Calculated properties

According to MS1, TiCo2Ge in Fm-3m has a volume of 12.2 Å³/atom.